An O atom (bonded to 1 Ga and 3 Zn; 3.42 Å from the defect) at interstitial H (charge -1; as a hydroxyl; nearest metals Zn at 2.3 Å, Zn at 2.4 Å, Ga at 2.6 Å, Zn at 2.6 Å and In at 3.0 Å) in amorphous In-Ga-Zn-O (In:Ga:Zn = 1:3:6) was studied in HSE06 on r2SCAN geometries (remark: such values missed their lab check; a learned potential made the glass; metals trap two of the electrons, and in HSE06 such forms are almost never as stable as charge +1; includes a lasting rearrangement of the glass; the sign means little, as η is near 1), where its C_Q (e²qQ/h) of ¹⁷O equals -3.59 MHz.

a shorted thin-film capacitor of wurtzite-structured Ga<sub>0.67</sub>Sc<sub>0.33</sub>N(0001) with Ni-terminated NiAl(001) as top and bottom electrodes (8 cation layers thick, ordered alloy with zigzag minority-cation chains, CsCl-type NiAl strained to match the film, abrupt interfaces, single domain) was studied in RPBE on r2SCAN+rVV10 geometries (remark: the same calculation in r2SCAN+rVV10 missed its lab check; includes any change in the interface's bonding), where its change in electron Schottky barrier height on polarization reversal (P away from minus toward the electrode) equals 0.39 eV.

the intermediate in the aqueous cleavage of the Si-O bond of Si(CH3)(OH)2-OSiH3 (a cluster model of a low-k organosilicate) by water (helped by acetic acid) (3 further explicit waters, etchant at 1 mol/L, associative path; at this point: adduct) was studied in B3LYP-D4/C-PCM, where its Si–O distance to the leaving group equals 1.774 Å.

The band of the antisymmetric Al-C stretch of CH3 bonded to Al (mixed with the skeletal bend at Al bonded to two C and two O; one mode per cell) at the reacting site before the step O-H* + O-AlMe2* → (O)2AlMe* + CH4 (earlier: AlMe3 monomer binds at O-H and loses Me as CH4) on a-InGaZnO<sub>4</sub> (6.9 OH/nm²) (cell area 1.2 nm²) was studied in rev-vdW-DF2 (remark: not checked against measurements; one small patch, and a learned potential made the glass), where its out-of-plane IR intensity per cell equals 1.6 km/mol.

An ordered monolayer of the phosphonic acid C12H27O3P (R-PO(OH)2 → RPO3H* + H*, R = dodecyl, H* on a surface anion) on unpassivated (0001) face of hexagonal La<sub>2</sub>O<sub>3</sub> (molecules packed at 4.99 per nm², 2 to a cell) was studied in rev-vdW-DF2 (remark: protons moved, so the layer isn't quite the equation's product; includes a rearrangement of the surface), where its n(gauche) for the tail bonds equals 0 per cell, its avg. no. of bonds to substrate equals 5 per molecule and its average O–La bond length (molecule–surface) equals 2.66 Å.

S/TiN(100) with 1.4 S atoms nm⁻² adsorbed on the originally clean surface (0.71 nm² surface cell) was studied in rev-vdW-DF2//r2SCAN+rVV10 (remark: a rebuilt layer, which a real surface needn't reach), where its vacuum level relative to the Fermi level equals 4.85 eV and its change in work function from the unmodified surface equals 1.66 eV.

magnesium and tantalum co-doped tetragonal-phase Hf<sub>0.5</sub>Zr<sub>0.5</sub>O<sub>2</sub> (P42/nmc), at 6.25% and 12.5% of cation sites, respectively (cell and ions relaxed to zero stress, single Hf<sub>13</sub>Zr<sub>13</sub>Ta<sub>4</sub>Mg<sub>2</sub>O<sub>64</sub> SQS cell) was studied in HSE06 on r2SCAN+rVV10 geometries (remark: not checked against measurements; the tetragonal cell is distorted, and is tetragonal only on average), where its E<sub>HOMO</sub> − E<sub>HOMO</sub>(polar Pca2_1 phase), anion-aligned equals -0.18 eV and its anion-aligned conduction band edge, with the polar Pca21 phase's conduction band edge as zero equals -0.05 eV.

Within harmonic transition-state theory on rev-vdW-DF2, the reaction Rh(CH2CHCHCH2)(Cp)* + O* → Rh(cyclo[CCHCHCHCH])(CH2CHCHCH2)* + OH* on Rh(211) precovered with 7.9 O per nm² (surface cell area 1.78 nm²) (remark: this method missed its lab check on clean surfaces' barriers; the layer rearranges into a higher form than its reference, and a lower one may exist; the barrier may be too high, as the path starts above the reactants' lowest state; the surface itself rearranges; may be too fast, as any rise to the separated fragments isn't counted) is found to have a log₁₀(k<sub>1</sub>/s⁻¹), forward step, per site with θ = 1 for each adsorbed reactant, T = 200 °C of -6.0, a log₁₀(k<sub>1</sub>/s⁻¹), forward step, per site with θ = 1 for each adsorbed reactant, T = 300 °C of -2.6 and a log₁₀(k<sub>1</sub>/s⁻¹), forward step, per site with θ = 1 for each adsorbed reactant, T = 400 °C of -0.3.

A defect pair of a La dopant on a Hf site and the H interstitial in zircon-type hafnium silicate (charge -1, spin 1/2, about C1 symmetry, nucleus: O with 1 Si at 1.64 Å and 2 Hf at 2.12 to 2.27 Å, 2.09 Å from the atom with the most spin) was studied in HSE (remark: this charge is never the stable one), where its Fermi contact hyperfine coupling a<sub>iso</sub> of ¹⁷O equals -28.4 MHz, its anisotropic part b of the ¹⁷O hyperfine interaction (A∥ = a<sub>iso</sub> + 2b) equals -10.6 MHz, its e²qQ/h for ¹⁷O equals -2.77 MHz, its nuclear quadrupole coupling asymmetry η equals 0.70, its Voronoi atomic spin population ρ equals 0.057 electrons and its s contribution to the site's PAW-sphere spin magnetisation equals 0.004 electrons.

near-interface O interstitial in SiO<sub>2</sub>/Si(110) (1.7 Å on the Si side of interface 1, coordinated by 2 Si at charge 0 and by 2 Si at charge -2) was studied in TASK (remark: one site in one model; its rebonding leaves an atom further out short of a bond; the defect moves or rebonds away from this site; its depth differs with its charge; the same calculation in HSE06 missed its lab check), where its effective correlation energy U_eff at charge state -1 equals -3.11 eV.

A lattice Se atom given an initial recoil energy in tungsten diselenide (2H polytype, 3 W bonds, 150-atom cell, 0 K, lattice relaxed with r2SCAN+rVV10, recoil direction [0.7 0.3 -1 0.48], 31° from a bond, straight path passing 0.9 Å from the Se atom 4.6 Å ahead, single trajectory, initial kinetic energy 67.5 eV) was studied in r2SCAN molecular dynamics, where its distance between the recoiling atom and its original site 6.21 fs into the recoil equals 0.78 Å, its distance between the recoiling atom and its original site 8.09 fs into the recoil equals 1.01 Å, its distance between the recoiling atom and its original site 12.27 fs into the recoil equals 1.45 Å, its distance between the recoiling atom and its original site 18.28 fs into the recoil equals 1.97 Å, its distance between the recoiling atom and its original site 28.27 fs into the recoil equals 2.82 Å and its distance between the recoiling atom and its original site 41.34 fs into the recoil equals 3.67 Å.

An O atom (of a hydroxyl; neighbours In at 2.16 Å (which has 5 O), In at 2.36 Å (7 O), In at 2.47 Å (6 O); H at 0.979 Å; 0.98 Å from the defect) at interstitial H (charge +1; as a hydroxyl; nearest metals In at 2.7 Å, In at 2.7 Å, In at 2.8 Å, In at 2.9 Å and In at 3.0 Å) in a-In-Ga-O (cation ratio In:Ga = 3:1) (broadening width 1 eV, energies corrected to reproduce the experimental peak in ZnO) was studied in r2SCAN with half a core hole (remark: such values missed their lab check; a learned potential made the glass; includes a lasting rearrangement of the glass), where its X-ray absorption onset E<sub>onset</sub> at the O K edge (0.25 Mb criterion) equals 533.34 eV, its center of gravity of the O K-edge absorption from 528 to 548 eV equals 539.66 eV, its location of the 1st of 4 maxima in the O K-edge absorption cross-section equals 535.0 eV, its energy of the 2nd of 4 peaks in the O K-edge XANES equals 538.0 eV, its energy position of peak 3 of 4 in the O K-edge absorption spectrum equals 539.7 eV and its O K-edge XANES peak energy (peak 4 of 4) equals 546.1 eV.

Within DD-RSH-CAM, a K dopant on a Zn site in ordered inverse spinel zinc orthostannate in P4<sub>1</sub>22 (Wyckoff 4c, CN = 4 (O), d<sub>avg</sub> = 1.99 Å) (remark: a lower state may be missing; a charge may not be stable; this method missed its lab check on levels) is found to have a PL FWHM (300 K, electron capture, initial charge 0) of 0.68 eV.

Within GGA-PBEsol, the band of the symmetric C-H stretch of CH3 bonded to Pt (one mode per cell) at the reacting site after the step Pt(MeCp)Me3 → Pt(MeCp)Me2* + Me* on clean (110) surface of molybdenum (cell area 1.1 nm²) (remark: other bonds also changed, which the equation doesn't show; the product may have lower forms) is found to have a mean length of the bonds involved in the stretch of 1.105 Å.

Within HSE, a defect pair of an Au substitutional and a S substitutional in silicon (minimum-energy configuration at every charge state) is found to have a lowest principal value of the defect elastic dipole, q = -1, Fermi energy at the valence-band maximum (expansion positive) of 0.5 eV, a median eigenvalue of P<sub>ij</sub> for q = -1 and E<sub>F</sub> = E<sub>v</sub> (positive = lattice expansion) of 1.4 eV and a largest principal value of the elastic dipole tensor in charge state -1 with the Fermi level at the VBM (positive for lattice expansion) of 1.4 eV.

H<sub>2</sub>O<sub>2</sub> attack on the Ge–O bond of Ge(OH)F<sub>2</sub>–OSiH<sub>3</sub>, a cluster model of the oxide of SiGe, in aqueous solution, with the O–O bond of H<sub>2</sub>O<sub>2</sub> retained (extra explicit waters: 3, etchant: 1 M, mechanism: associative) was studied in ωB97M-V/SMD//B3LYP-D4 (remark: this method missed its lab check; the change with temperature is unreliable; another of the molecules may react from a side branch more easily), where its free energy of activation ΔG<sub>act</sub> (80 °C, max. rise from reactants or any prior minimum, even off-path) equals 43.9 kJ/mol and its log10 of the reaction rate per bond in 1/s from the Eyring equation at 80 °C with 1 M etchant equals 6.4.

Within LC-ωPBE-D3(BJ)/SMD//B3LYP-D4 with no outer waters and a literature proton hydration energy, the aqueous equilibrium [Ce(C5H7O2)(H2O)6]³⁺ + H2O ⇌ [Ce(C5H7O2)(OH)(H2O)6]²⁺ + H⁺ (ligand, in any protonation state: acetylacetonate) (remark: the same calculation in ωB97M-V/SMD missed its lab check; the method's mean absolute error on like measurements is 4.1 log units) is found to have a pK_a at 25 °C of 0.7.

OH on Ir(111) in the presence of preadsorbed acac (1.9 ligands/nm²) (1.61 nm² cell, acac: acetylacetonate) was studied in rev-vdW-DF2, where its q<sub>Bader</sub>(ads) equals -0.44 e, its ΔΦ<sub>ads</sub> equals 0.08 eV and its highest harmonic wavenumber of the adsorbate equals 3553 cm^-1.

a shorted thin-film capacitor of wurtzite-structured AlN(0001) with Ti-terminated TiN(111) as top and bottom electrodes (8 cation planes thick, rock-salt TiN strained to fit the film, abrupt single-domain model, with 2/3 N added for each outermost cation at its top interface, polarized away from the top interface) was studied in TASK on r2SCAN+rVV10 geometries (remark: not checked against measurements; an electrode reconstructed), where its internal electric field along the film normal (positive along the polarization) equals -3.5 MV/cm.

An O atom (bonded to 1 In and 2 Ga; 2.74 Å from the defect) at interstitial H (charge -1; as H on metal; nearest metals Ga at 1.7 Å, Ga at 1.8 Å, Ga at 2.7 Å, Ga at 2.9 Å and Zn at 3.2 Å) in amorphous In-Ga-Zn oxide (In:Ga:Zn = 1:4:1) was studied in r²SCAN (remark: such values missed their lab check; a learned potential made the glass; usually not the lowest form at this charge), where its C_Q (e²qQ/h) of ¹⁷O equals 5.61 MHz and its asymmetry parameter of the nuclear quadrupole interaction equals 0.37.

gaseous MoO(OEt) (name: ethoxooxomolybdenum) was studied in binary-encounter-Bethe (BEB) theory on G0W0 levels//ωB97X-D3(BJ) (remark: not checked against measurements), where its total ionisation cross section σ<sub>ion</sub> for 8 eV electrons equals 0.0183 Å², its total ionisation cross section σ<sub>ion</sub> for 10 eV electrons equals 0.374 Å², its total ionisation cross section σ<sub>ion</sub> for 12 eV electrons equals 0.957 Å², its total ionisation cross section σ<sub>ion</sub> for 15 eV electrons equals 2.53 Å², its total ionisation cross section σ<sub>ion</sub> for 20 eV electrons equals 5.60 Å² and its total ionisation cross section σ<sub>ion</sub> for 30 eV electrons equals 9.90 Å².

H-containing C_Si complex near the SiO<sub>2</sub>/4H-SiC(11-20) interface (2.3 Å deep in the 4H-SiC, measured from interface 1) was studied in HISS (remark: one site in one model; not checked against measurements), where its ΔE<sub>r</sub> for passivation at E<sub>F</sub> = (E<sub>c</sub> + E<sub>v</sub>)/2 of 4H-SiC (atoms exchanged with H<sub>2</sub> molecules, negative = exothermic) equals 0.20 eV.

Within RPBE//r2SCAN+rVV10, H-passivated 4H-SiC(000-1), one H per surface C, after H→Br exchange of 6.1 atoms per nm² (0.98 nm² surface cell) (remark: on the hexagonally stacked one of this polytype's two terraces; r2SCAN+rVV10 missed its lab check on level shifts) is found to have a vacuum-level shift ΔE<sub>vac</sub> from the unmodified surface, with the slab-interior potential as reference of 1.56 eV.

Within r2SCAN with a full core hole, an O atom (neighbours Zn at 1.88 Å (which has 3 O), In at 2.04 Å (6 O), In at 2.13 Å (5 O)) in a-In-Zn-O (cation ratio In:Zn = 2:1) (pristine, quenched model 6, 1 eV broadening, energies calibrated against the measured ZnO peak) (remark: such values missed their lab check; a learned potential made the glass) is found to have a X-ray absorption onset E<sub>onset</sub> at the O K edge (0.25 Mb criterion) of 531.26 eV, a center of gravity of the O K-edge absorption from 528 to 548 eV of 538.43 eV, a location of the 1st of 3 maxima in the O K-edge absorption cross-section of 532.9 eV, an energy of the 2nd of 3 peaks in the O K-edge XANES of 536.3 eV and an energy position of peak 3 of 3 in the O K-edge absorption spectrum of 540.3 eV.